monoclinic ordered Cd₀.₅Mg₀.₂₅Zn₀.₂₅Se₀.₂₅Te₀.₇₅ (Pm), (1,1) superlattice; PET-OMat-S (machine-learned potential); ΔEf: -0.61 eV/atom
rhombohedral Zr₃CN (R32); MACE-MPA-0 (machine-learned potential); C44: 88.39 GPa